[LAK on r²SCAN geometries] amorphous InGaZnO4 of low density (4.75 g/cm³), Ga atom (bonded to 4 O at 1.82 to 1.98 Å), defect-free, quenched sample 2 (remark: such values missed their lab check; a learned potential made the glass): quadrupole coupling C_Q of ⁷¹Ga = 26.9 MHz